| compound | system | method | remark | result |
|---|---|---|---|---|
| O-precovered Mo(110) (θ = 0.5 ML, threefold hollows, 2×1 structure) | reaction Ru(tmm)(CO)3 → C7H5O3Ru* + H* (by C-H scission, on the surface's metal atoms; Ru(tmm)(CO)3 = tricarbonyl(trimethylenemethane)ruthenium), 1.12 nm² of surface per supercell | r2SCAN+rVV10 | not checked against measurements | ΔE, separated reactants → adsorbed products -1.06 eV |
| bare TiN(100) | tetrakis(tert-butoxo)hafnium adsorbed, 1.78 nm² cell | RPBE//r2SCAN+rVV10 | not checked against measurements | ΔE_ads for the molecularly adsorbed state (negative = stable) 1.75 eV |
| a-HfO2 with a surface OH coverage of 6.7 per nm² | reaction [C6H6N]* + Hf(OiPr)4 → OiPr* + [C6H6N]Hf(OiPr)3 (Hf(OiPr)4 = tetraisopropoxohafnium) at a full inhibitor layer of aniline (bound by aniline + OH* → C6H6N* + H2O; 4.2 per nm²), in-plane cell area 1.19 nm², pressure of the gas 10 Pa | transition-state theory on ωB97M-V//r2SCAN+rVV10 | not checked against measurements; crowded by its periodic images; from a constrained structure, not a true saddle; one patch of a glass that a learned potential made; with estimated vibrations | Ea(from adsorbed state, 250 °C) in the Arrhenius rate law 1.28 eV; decadic logarithm of the rate coefficient in s⁻¹ for reaction out of the adsorbed state at 250 °C -1.4 |
| a-Si3N4 with 4.3 F/nm² and 4.3 NH/nm² | reaction N-H* + Ru(PhEt)(Et-chd) → N-Ru(Et-chd)(PhEt·H)* (Ru(PhEt)(Et-chd) = (1-ethyl-1,4-cyclohexadiene)(ethylbenzene)ruthenium), in-plane cell area 1.16 nm², pressure of the gas 10 Pa | transition-state theory on HSE06-D3(BJ)//r2SCAN+rVV10 | r2SCAN+rVV10 missed its lab check on sticking probabilities; a higher saddle may lie on the way; a lower path may exist; crowded by its periodic images; its edge-sharing tetrahedra may be unusually reactive; one patch of a glass that a learned potential made; the product can fall back, so it assumes a further step that takes 1 s; the slab has a lower form; with estimated vibrations | log10 of the site-normalized net reaction rate in s⁻¹ at 150 °C, with competing channels neglected -17.6; log10 of the site-normalized net reaction rate in s⁻¹ at 250 °C, with competing channels neglected -15.1; log10 of the site-normalized net reaction rate in s⁻¹ at 350 °C, with competing channels neglected -15.1; log10 of the site-normalized net reaction rate in s⁻¹ at 450 °C, with competing channels neglected -15.2 |
| dried amorphous SiO2 with 1.4 × 10¹⁴ free OH/cm² and strained, exposed surface Si | bis(ethylbenzene)molybdenum adsorbed, in-plane cell area 1.45 nm², pressure of the gas 10 Pa | transition-state theory on optB88-vdW//r2SCAN+rVV10 | not checked against measurements; one patch of a glass that a learned potential made; the slab has a lower form | log10 θeq of the intact molecule at 250 °C, neglecting reactions -3.3 |
| bare Ru(0001) | tricarbonyl(trimethylenemethane)ruthenium adsorbed on a full inhibitor layer of (tert-butyl)(dimethylamino)dimethylsilane (bound by SiMe2(tBu)(NMe2) → SiC8H20N* + ½ H2; 1.9 per nm²), 1.57 nm² cell | transition-state theory on rev-vdW-DF2//r2SCAN+rVV10 | not checked against measurements; it binds more strongly between the inhibitors; with estimated vibrations | base-10 logarithm of the rate constant for desorption of the intact molecule in s⁻¹ at 150 °C 12.5 |
| bare tungsten(110) | MoO2Br2 adsorbed on a full inhibitor layer of bis(dimethylamino)dimethylsilane (bound by SiMe2(NMe2)2 → SiC4H12N* + C2H6N*; 1.3 per nm²), 1.48 nm² of surface per supercell | optB88-vdW//r2SCAN+rVV10 | not checked against measurements | ΔE_ads for the molecularly adsorbed state (negative = stable) -1.04 eV |
| bare Cu(111) | reaction Ir(MeCp)(chd) → C12H14Ir* + H* (by C-H scission; Ir(MeCp)(chd) = (1,3-cyclohexadiene)(methylcyclopentadienyl)iridium), 0.88 nm² cell | RPBE//r2SCAN+rVV10 | not checked against measurements | energy of the adsorbed products relative to the separated reactants, with surface annealing 1.65 eV |
| OH-terminated 4H-SiC(0001) (one OH per surface Si atom) | (1-ethyl-1,4-cyclohexadiene)(ethylbenzene)ruthenium adsorbed, 0.98 nm² of surface per supercell | transition-state theory on optB88-vdW//r2SCAN+rVV10 | not checked against measurements; crowded by its periodic images; on the hexagonally stacked one of this polytype's two terraces | Arrhenius activation energy of molecular desorption at 250 °C 1.04 eV; base-10 logarithm of the rate constant for desorption of the intact molecule in s⁻¹ at 150 °C 5.7; base-10 logarithm of the rate constant for desorption of the intact molecule in s⁻¹ at 250 °C 8.1; base-10 logarithm of the rate constant for desorption of the intact molecule in s⁻¹ at 350 °C 9.7; base-10 logarithm of the rate constant for desorption of the intact molecule in s⁻¹ at 450 °C 10.8 |
| amorphous Al2O3 with 7.2 OH per nm² | reaction O-H* + Hf(OiPr)4 → O-Hf(OiPr)3* + iPrOH (Hf(OiPr)4 = tetraisopropoxohafnium), 2.22 nm² cell | ωB97M-V//r2SCAN+rVV10 | r2SCAN+rVV10 missed its lab check on barriers; a lower path may exist; one patch of a glass that a learned potential made; the slab has a lower form | transition-state energy relative to the separated reactants -2.36 eV |